Relaxed structures from a DFT study of Mn on Ga's site at the threading edge (a-type) dislocation in GaN (P63mc)

They can include metastable forms and reference structures, such as a clean host or a free molecule. Learned potentials proposed many of the starting structures, and made any amorphous part.

The defect in the dipole's cell (Ga339MnN340, charge -1, net moment 5 μB), relaxed in r2SCAN:
680
Lattice="27.1075 0 -0.0001 1.6682 27.6389 -0.0003 0 0 10.3674" pbc="T T T"
Ga 19.455 0.188 0.001
Ga 16.069 0.329 0.002
Ga 26.21 0.354 0
Ga 2.515 0.537 0
Ga 12.676 0.517 0
Ga 5.917 0.691 0
Ga 9.284 0.685 0
Ga 7.608 3.46 -0.001
Ga 10.722 17.379 -0.001
Ga 24.015 19.613 0.011
Ga 18.462 19.783 0.002
Ga 15.436 19.976 0
Ga 12.34 20.109 0
Ga 9.203 20.173 -0.001
Ga 24.811 22.474 0.033
Ga 17.41 22.614 0.002
Ga 28.153 22.693 0.002
Ga 22.807 25.052 0.009
Ga 19.331 25.218 0.009
Ga 26.257 25.249 0.005
Ga 2.56 25.44 -0.001
Ga 15.943 25.39 0
Ga 9.257 25.625 -0.001
Ga 21.284 19.253 0.103
Ga 20.583 22.507 0.095
N 18.031 8.441 1.946
N 21.16 8.381 1.946
N 24.297 8.413 1.945
N 27.408 8.539 1.944
N 14.941 8.586 1.945
N 3.333 8.76 1.937
N 11.927 8.801 1.936
N 6.154 9.166 1.89
N 9.113 9.191 1.887
N 19.64 11.189 1.936
N 22.705 11.165 1.935
N 16.607 11.336 1.939
N 25.757 11.268 1.936
N 1.65 11.488 1.936
N 13.617 11.55 1.938
N 4.582 11.797 1.923
N 10.686 11.83 1.922
N 7.631 11.933 1.918
N 21.178 13.928 1.922
N 24.207 13.983 1.923
N 18.175 14.077 1.93
N 27.19 14.218 1.932
N 15.199 14.309 1.937
N 3.05 14.486 1.932
N 12.223 14.533 1.934
N 6.093 14.641 1.931
N 9.176 14.655 1.932
N 22.684 16.66 1.898
N 19.721 16.787 1.913
N 25.64 16.928 1.924
N 16.775 17.066 1.934
N 1.501 17.202 1.933
N 13.778 17.265 1.939
N 4.546 17.362 1.937
N 7.635 17.424 1.939
N 10.726 17.391 1.94
N 21.284 19.545 1.908
N 24.035 19.609 1.902
N 18.436 19.809 1.929
N 26.966 19.909 1.928
N 15.422 19.989 1.94
N 2.927 20.066 1.94
N 12.335 20.114 1.944
N 6.055 20.157 1.944
N 9.202 20.173 1.946
N 19.453 0.165 1.968
N 22.804 0.174 1.966
N 16.071 0.3 1.967
N 26.213 0.328 1.964
N 2.516 0.506 1.964
N 12.677 0.488 1.966
N 5.918 0.67 1.969
N 9.284 0.666 1.97
N 17.821 2.926 1.962
N 21.135 2.881 1.961
N 24.458 2.926 1.961
N 0.727 3.065 1.962
N 14.468 3.065 1.964
N 4.145 3.256 1.967
N 11.065 3.263 1.968
N 7.608 3.451 1.981
N 19.519 5.628 1.956
N 22.775 5.621 1.955
N 16.255 5.713 1.958
N 26.051 5.693 1.957
N 2.271 5.85 1.962
N 12.947 5.876 1.962
N 5.688 6.121 1.974
N 9.539 6.149 1.973
N 20.75 22.399 1.959
N 24.833 22.479 1.955
N 17.421 22.593 1.96
N 28.159 22.676 1.957
N 4.344 22.824 1.953
N 14.124 22.774 1.955
N 7.609 22.893 1.954
N 10.863 22.877 1.955
N 22.792 25.029 1.976
N 19.34 25.177 1.974
N 26.27 25.235 1.966
N 2.566 25.412 1.959
N 15.942 25.363 1.963
N 12.582 25.536 1.962
N 5.93 25.56 1.96
N 9.257 25.607 1.962
Ga 22.695 18.471 2.544
Mn 22.903 21.371 2.481
Ga 19.471 2.014 2.592
Ga 22.8 2.022 2.591
Ga 16.117 2.139 2.593
Ga 26.173 2.159 2.592
Ga 2.47 2.341 2.595
Ga 12.729 2.328 2.595
Ga 5.903 2.526 2.598
Ga 9.308 2.524 2.598
Ga 21.144 4.722 2.591
Ga 17.869 4.768 2.59
Ga 24.427 4.765 2.59
Ga 0.642 4.896 2.592
Ga 14.562 4.901 2.591
Ga 4.034 5.089 2.597
Ga 11.182 5.101 2.595
Ga 7.602 5.314 2.635
Ga 19.578 7.468 2.591
Ga 22.739 7.46 2.591
Ga 25.895 7.53 2.591
Ga 16.436 7.552 2.592
Ga 1.906 7.672 2.593
Ga 13.341 7.699 2.593
Ga 4.928 7.883 2.594
Ga 10.337 7.908 2.592
Ga 21.167 10.215 2.589
Ga 24.261 10.248 2.589
Ga 18.083 10.278 2.59
Ga 15.043 10.429 2.59
Ga 27.324 10.378 2.59
Ga 3.22 10.6 2.587
Ga 12.053 10.642 2.587
Ga 6.137 10.959 2.587
Ga 9.136 10.979 2.587
Ga 19.641 13.016 2.585
Ga 22.708 12.99 2.582
Ga 25.76 13.1 2.584
Ga 16.622 13.175 2.586
Ga 1.643 13.331 2.585
Ga 13.642 13.395 2.587
Ga 4.608 13.611 2.588
Ga 10.67 13.641 2.589
Ga 7.637 13.732 2.589
Ga 21.177 15.74 2.575
Ga 24.229 15.803 2.572
Ga 18.175 15.909 2.579
Ga 27.195 16.06 2.581
Ga 15.217 16.156 2.586
Ga 3.062 16.317 2.587
Ga 12.22 16.361 2.59
Ga 6.102 16.461 2.589
Ga 9.173 16.475 2.59
Ga 19.794 18.621 2.56
Ga 25.556 18.779 2.57
Ga 16.876 18.914 2.586
Ga 1.427 19.042 2.583
Ga 13.846 19.102 2.589
Ga 4.508 19.193 2.588
Ga 10.754 19.221 2.589
Ga 7.63 19.253 2.589
Ga 19.051 21.58 2.592
Ga 26.515 21.711 2.566
Ga 15.723 21.807 2.584
Ga 2.728 21.889 2.581
Ga 12.467 21.944 2.586
Ga 5.99 21.987 2.586
Ga 9.23 22.005 2.587
Ga 21.028 24.195 2.6
Ga 24.594 24.259 2.582
Ga 17.596 24.42 2.588
Ga 28.01 24.497 2.582
Ga 14.224 24.607 2.588
Ga 4.276 24.654 2.586
Ga 7.6 24.729 2.588
Ga 10.903 24.713 2.589
Ga 22.797 26.899 2.589
Ga 19.402 27.012 2.597
Ga 26.209 27.058 2.592
Ga 2.513 27.241 2.591
Ga 16.005 27.198 2.592
Ga 5.912 27.4 2.591
Ga 12.616 27.379 2.592
Ga 9.266 27.453 2.592
Ga 7.64 8.448 2.717
N 21.145 4.738 4.548
N 17.87 4.783 4.549
N 24.427 4.786 4.548
N 16.444 7.546 4.537
N 19.58 7.468 4.538
N 22.738 7.462 4.538
N 25.89 7.53 4.536
N 1.889 7.663 4.532
N 13.362 7.685 4.532
N 4.896 7.859 4.523
N 10.374 7.88 4.521
N 7.644 8.154 4.51
N 21.166 10.205 4.531
N 24.266 10.237 4.53
N 18.077 10.263 4.532
N 15.036 10.407 4.532
N 27.332 10.361 4.53
N 3.23 10.582 4.527
N 12.045 10.62 4.527
N 6.154 10.915 4.506
N 9.123 10.936 4.504
N 19.631 12.994 4.522
N 22.713 12.971 4.52
N 16.603 13.147 4.526
N 25.775 13.079 4.521
N 1.658 13.312 4.527
N 13.624 13.37 4.529
N 4.625 13.586 4.521
N 10.655 13.616 4.522
N 7.638 13.71 4.518
N 21.17 15.708 4.505
N 24.242 15.774 4.502
N 18.148 15.869 4.514
N 27.196 16.049 4.522
N 15.201 16.129 4.529
N 3.072 16.297 4.527
N 12.208 16.341 4.53
N 6.107 16.446 4.528
N 9.168 16.459 4.529
N 22.677 18.412 4.459
N 19.735 18.539 4.478
N 25.518 18.782 4.513
N 16.87 18.884 4.528
N 1.417 19.025 4.53
N 13.843 19.086 4.536
N 4.506 19.184 4.535
N 7.629 19.247 4.536
N 10.752 19.212 4.537
N 26.509 21.719 4.545
N 2.722 21.898 4.544
N 12.472 21.949 4.547
N 5.989 21.995 4.545
N 9.231 22.011 4.546
N 28.011 24.533 4.549
N 19.469 2.04 4.556
N 22.805 2.052 4.555
N 16.118 2.16 4.556
N 26.176 2.192 4.554
N 2.473 2.376 4.558
N 12.728 2.357 4.559
N 9.307 2.547 4.568
N 5.906 2.55 4.567
N 0.638 4.92 4.55
N 14.569 4.918 4.551
N 4.031 5.117 4.56
N 11.188 5.125 4.56
N 7.607 5.325 4.593
N 19.084 21.559 4.558
N 15.739 21.809 4.55
N 21.074 24.207 4.571
N 24.579 24.336 4.559
N 17.607 24.441 4.556
N 14.226 24.628 4.553
N 4.278 24.679 4.55
N 7.603 24.748 4.551
N 10.904 24.731 4.552
N 22.798 26.943 4.562
N 19.41 27.023 4.564
N 26.211 27.095 4.558
N 16.004 27.226 4.558
N 2.517 27.278 4.555
N 5.916 27.429 4.557
N 12.614 27.405 4.558
N 9.267 27.476 4.558
N 23.037 21.447 4.662
Ga 23.914 19.701 5.132
Ga 19.454 0.185 5.184
Ga 22.809 0.2 5.183
Ga 16.08 0.312 5.184
Ga 26.209 0.353 5.183
Ga 2.514 0.536 5.183
Ga 12.681 0.512 5.184
Ga 5.917 0.69 5.183
Ga 9.285 0.684 5.183
Ga 17.822 2.944 5.182
Ga 21.136 2.897 5.181
Ga 24.46 2.949 5.181
Ga 0.724 3.092 5.182
Ga 14.472 3.084 5.181
Ga 4.143 3.288 5.182
Ga 11.067 3.292 5.181
Ga 7.608 3.459 5.183
Ga 19.522 5.636 5.179
Ga 22.774 5.63 5.179
Ga 16.262 5.72 5.177
Ga 26.047 5.705 5.177
Ga 2.263 5.862 5.174
Ga 12.956 5.882 5.172
Ga 5.688 6.146 5.171
Ga 9.536 6.175 5.169
Ga 18.033 8.433 5.181
Ga 21.161 8.377 5.18
Ga 24.297 8.409 5.18
Ga 27.404 8.53 5.181
Ga 14.946 8.57 5.181
Ga 3.324 8.742 5.181
Ga 11.937 8.778 5.179
Ga 6.188 9.11 5.161
Ga 9.085 9.135 5.158
Ga 19.636 11.177 5.18
Ga 22.709 11.156 5.179
Ga 16.599 11.316 5.18
Ga 25.766 11.258 5.179
Ga 1.658 11.474 5.177
Ga 13.609 11.527 5.178
Ga 4.601 11.771 5.175
Ga 10.668 11.802 5.175
Ga 7.632 11.91 5.173
Ga 21.178 13.912 5.175
Ga 24.218 13.974 5.174
Ga 18.161 14.051 5.177
Ga 27.197 14.214 5.173
Ga 15.186 14.287 5.178
Ga 3.064 14.469 5.178
Ga 12.208 14.512 5.18
Ga 6.099 14.628 5.179
Ga 9.17 14.641 5.18
Ga 22.696 16.645 5.165
Ga 19.704 16.737 5.173
Ga 16.768 17.045 5.177
Ga 25.619 16.953 5.162
Ga 1.498 17.19 5.177
Ga 13.772 17.248 5.181
Ga 4.544 17.353 5.181
Ga 7.632 17.417 5.182
Ga 10.721 17.38 5.183
Ga 18.466 19.784 5.178
Ga 26.911 19.903 5.17
Ga 15.441 19.977 5.182
Ga 2.901 20.063 5.179
Ga 12.341 20.109 5.183
Ga 6.045 20.157 5.181
Ga 9.201 20.173 5.183
Ga 24.688 22.475 5.151
Ga 17.484 22.597 5.183
Ga 28.115 22.691 5.165
Ga 4.328 22.838 5.178
Ga 14.145 22.784 5.18
Ga 7.606 22.905 5.181
Ga 10.868 22.887 5.181
Ga 22.808 25.069 5.186
Ga 19.376 25.155 5.193
Ga 26.252 25.244 5.182
Ga 2.555 25.436 5.181
Ga 15.958 25.378 5.183
Ga 5.926 25.58 5.181
Ga 9.258 25.624 5.182
Ga 12.587 25.553 5.182
Ga 21.251 19.249 5.294
Ga 21.024 22.341 5.278
N 16.07 0.302 7.149
N 26.212 0.324 7.147
N 2.516 0.506 7.147
N 12.677 0.488 7.149
N 17.822 2.927 7.146
N 21.135 2.881 7.145
N 24.458 2.925 7.145
N 0.726 3.063 7.146
N 14.467 3.065 7.147
N 19.52 5.628 7.14
N 22.775 5.621 7.139
N 16.256 5.713 7.142
N 26.051 5.693 7.141
N 2.271 5.849 7.145
N 12.946 5.876 7.146
N 18.032 8.441 7.13
N 21.161 8.38 7.129
N 24.298 8.413 7.129
N 27.408 8.539 7.128
N 14.94 8.585 7.129
N 3.332 8.76 7.121
N 11.927 8.801 7.12
N 6.154 9.166 7.074
N 9.113 9.191 7.071
N 19.64 11.189 7.12
N 22.705 11.165 7.118
N 16.606 11.334 7.123
N 25.757 11.268 7.119
N 1.649 11.489 7.119
N 13.617 11.549 7.121
N 4.581 11.797 7.106
N 10.685 11.83 7.106
N 7.631 11.933 7.101
N 21.18 13.929 7.106
N 24.207 13.984 7.106
N 18.172 14.071 7.114
N 27.187 14.221 7.114
N 15.198 14.309 7.121
N 3.049 14.486 7.116
N 12.222 14.533 7.118
N 6.092 14.642 7.115
N 9.176 14.655 7.116
N 22.69 16.667 7.082
N 19.711 16.773 7.099
N 25.632 16.934 7.098
N 16.772 17.065 7.119
N 1.499 17.202 7.117
N 13.776 17.265 7.122
N 4.544 17.362 7.121
N 7.634 17.424 7.123
N 10.725 17.391 7.123
N 21.255 19.496 7.093
N 24.033 19.617 7.067
N 18.43 19.809 7.112
N 26.966 19.908 7.109
N 15.418 19.989 7.123
N 2.927 20.067 7.121
N 12.333 20.114 7.128
N 6.055 20.157 7.127
N 9.201 20.173 7.129
N 24.857 22.484 7.126
N 17.421 22.594 7.14
N 28.174 22.687 7.124
N 4.348 22.826 7.134
N 14.124 22.775 7.138
N 7.61 22.894 7.137
N 10.863 22.877 7.138
N 26.265 25.223 7.147
N 2.566 25.413 7.142
N 15.942 25.363 7.146
N 12.582 25.536 7.146
N 5.93 25.56 7.144
N 9.257 25.607 7.146
N 19.454 0.166 7.152
N 22.804 0.172 7.151
N 5.918 0.67 7.153
N 9.284 0.666 7.154
N 4.145 3.256 7.151
N 11.065 3.263 7.152
N 7.608 3.451 7.165
N 5.687 6.121 7.157
N 9.539 6.149 7.157
N 20.756 22.401 7.159
N 22.798 25.029 7.163
N 19.338 25.18 7.156
Ga 22.664 18.472 7.735
Ga 19.771 18.605 7.748
Ga 19.071 21.592 7.712
Ga 19.472 2.014 7.775
Ga 22.8 2.021 7.775
Ga 16.116 2.14 7.775
Ga 26.173 2.157 7.776
Ga 2.47 2.341 7.778
Ga 12.729 2.329 7.778
Ga 5.903 2.526 7.782
Ga 9.308 2.524 7.781
Ga 21.145 4.722 7.774
Ga 17.869 4.768 7.774
Ga 24.427 4.765 7.774
Ga 0.642 4.896 7.775
Ga 14.562 4.902 7.774
Ga 4.034 5.089 7.781
Ga 11.182 5.102 7.779
Ga 7.602 5.314 7.818
Ga 19.578 7.468 7.775
Ga 22.739 7.46 7.774
Ga 25.895 7.53 7.775
Ga 16.436 7.552 7.776
Ga 1.905 7.671 7.777
Ga 13.341 7.699 7.776
Ga 4.928 7.884 7.778
Ga 10.337 7.908 7.776
Ga 21.167 10.215 7.772
Ga 24.261 10.248 7.772
Ga 18.083 10.278 7.774
Ga 15.043 10.428 7.774
Ga 27.324 10.378 7.773
Ga 3.219 10.601 7.771
Ga 12.052 10.642 7.771
Ga 6.137 10.959 7.771
Ga 9.136 10.979 7.77
Ga 19.642 13.016 7.768
Ga 22.709 12.99 7.766
Ga 25.759 13.1 7.767
Ga 16.62 13.172 7.77
Ga 1.641 13.332 7.768
Ga 13.641 13.395 7.77
Ga 4.608 13.611 7.772
Ga 10.669 13.641 7.773
Ga 7.636 13.732 7.772
Ga 21.178 15.742 7.756
Ga 24.229 15.802 7.758
Ga 18.168 15.9 7.763
Ga 27.192 16.06 7.763
Ga 15.214 16.156 7.769
Ga 3.061 16.316 7.771
Ga 12.219 16.361 7.773
Ga 6.101 16.461 7.773
Ga 9.172 16.474 7.774
Ga 25.579 18.759 7.754
Ga 16.871 18.916 7.766
Ga 1.435 19.038 7.768
Ga 13.843 19.102 7.772
Ga 4.509 19.192 7.771
Ga 10.753 19.221 7.773
Ga 7.63 19.253 7.772
Ga 26.605 21.711 7.761
Ga 15.725 21.809 7.756
Ga 2.743 21.89 7.764
Ga 12.466 21.944 7.768
Ga 5.993 21.987 7.769
Ga 9.23 22.005 7.77
Ga 21.017 24.178 7.762
Ga 24.591 24.292 7.78
Ga 17.597 24.42 7.763
Ga 28.017 24.503 7.77
Ga 14.224 24.607 7.769
Ga 4.278 24.656 7.77
Ga 7.601 24.729 7.772
Ga 10.903 24.713 7.772
Ga 22.793 26.899 7.775
Ga 19.4 27.013 7.769
Ga 26.208 27.055 7.774
Ga 2.514 27.242 7.775
Ga 16.004 27.199 7.773
Ga 5.912 27.401 7.775
Ga 12.616 27.38 7.774
Ga 9.267 27.453 7.775
Ga 7.64 8.448 7.901
Ga 23.535 21.281 7.861
N 22.706 18.409 9.644
N 19.47 2.042 9.74
N 22.803 2.05 9.739
N 16.114 2.17 9.739
N 26.176 2.193 9.737
N 2.473 2.377 9.741
N 12.726 2.361 9.743
N 21.145 4.738 9.732
N 17.871 4.785 9.733
N 24.426 4.785 9.732
N 0.638 4.92 9.734
N 14.568 4.921 9.734
N 4.031 5.117 9.743
N 11.187 5.126 9.743
N 16.444 7.547 9.721
N 19.58 7.468 9.722
N 22.738 7.462 9.722
N 25.889 7.529 9.72
N 1.889 7.662 9.716
N 13.362 7.686 9.716
N 4.897 7.859 9.707
N 10.375 7.881 9.705
N 7.644 8.154 9.694
N 21.166 10.205 9.714
N 24.265 10.236 9.714
N 18.077 10.264 9.715
N 15.037 10.408 9.716
N 27.333 10.359 9.713
N 3.232 10.579 9.711
N 12.045 10.621 9.711
N 6.155 10.914 9.689
N 9.124 10.936 9.688
N 19.632 12.996 9.706
N 22.713 12.971 9.703
N 16.605 13.149 9.711
N 25.778 13.075 9.705
N 1.664 13.305 9.709
N 13.625 13.37 9.713
N 4.628 13.584 9.704
N 10.655 13.616 9.705
N 7.64 13.71 9.701
N 21.173 15.711 9.686
N 24.251 15.769 9.688
N 18.152 15.874 9.7
N 27.213 16.031 9.702
N 15.202 16.13 9.713
N 3.08 16.292 9.71
N 12.208 16.34 9.714
N 6.111 16.444 9.711
N 9.17 16.459 9.712
N 19.748 18.557 9.674
N 25.586 18.733 9.681
N 16.872 18.889 9.711
N 1.444 19.017 9.711
N 13.842 19.085 9.719
N 4.516 19.182 9.717
N 7.633 19.246 9.72
N 10.753 19.211 9.721
N 23.381 21.335 9.732
N 19.004 21.586 9.716
N 26.592 21.713 9.721
N 15.715 21.809 9.728
N 2.746 21.898 9.726
N 12.466 21.948 9.73
N 5.996 21.995 9.728
N 9.232 22.011 9.729
N 21.017 24.247 9.745
N 24.588 24.329 9.743
N 17.587 24.454 9.739
N 28.019 24.533 9.735
N 14.219 24.63 9.736
N 4.282 24.681 9.734
N 7.604 24.749 9.735
N 10.902 24.731 9.735
N 22.794 26.932 9.748
N 19.398 27.054 9.741
N 26.213 27.096 9.739
N 15.999 27.234 9.74
N 2.519 27.28 9.738
N 5.917 27.43 9.741
N 12.612 27.407 9.742
N 9.267 27.477 9.742
N 9.306 2.548 9.752
N 5.906 2.551 9.751
N 7.606 5.326 9.777
Ga 6.188 9.11 10.344
Ga 9.085 9.135 10.342
Ga 22.808 0.196 10.366
Ga 17.822 2.946 10.365
Ga 21.137 2.898 10.365
Ga 24.459 2.947 10.365
Ga 0.724 3.092 10.365
Ga 14.469 3.09 10.365
Ga 4.144 3.288 10.366
Ga 11.066 3.294 10.365
Ga 19.522 5.636 10.363
Ga 22.774 5.63 10.363
Ga 16.261 5.721 10.361
Ga 26.047 5.705 10.361
Ga 2.263 5.862 10.358
Ga 12.955 5.884 10.356
Ga 5.688 6.146 10.354
Ga 9.536 6.176 10.353
Ga 18.034 8.433 10.364
Ga 21.161 8.378 10.364
Ga 24.297 8.409 10.364
Ga 27.405 8.529 10.364
Ga 14.947 8.571 10.365
Ga 3.325 8.741 10.364
Ga 11.937 8.779 10.363
Ga 19.637 11.178 10.363
Ga 22.709 11.155 10.362
Ga 16.6 11.317 10.364
Ga 25.766 11.255 10.363
Ga 1.66 11.47 10.361
Ga 13.61 11.528 10.362
Ga 4.603 11.77 10.358
Ga 10.668 11.802 10.359
Ga 7.633 11.909 10.357
Ga 21.179 13.914 10.359
Ga 24.221 13.969 10.359
Ga 18.163 14.054 10.361
Ga 27.204 14.203 10.359
Ga 15.186 14.287 10.361
Ga 3.067 14.466 10.361
Ga 12.208 14.512 10.364
Ga 6.1 14.627 10.363
Ga 9.17 14.641 10.363
Ga 22.703 16.638 10.35
Ga 19.71 16.743 10.357
Ga 25.644 16.925 10.358
Ga 16.769 17.046 10.361
Ga 1.507 17.184 10.36
Ga 13.772 17.247 10.366
Ga 4.549 17.352 10.365
Ga 7.635 17.416 10.366
Ga 26.945 19.893 10.361
Ga 2.917 20.063 10.365
Ga 6.051 20.157 10.366
Ga 4.34 22.839 10.364
Ga 14.129 22.787 10.365
Ga 7.609 22.906 10.365
Ga 10.866 22.888 10.365
Ga 5.928 25.582 10.366
Ga 12.583 25.556 10.366
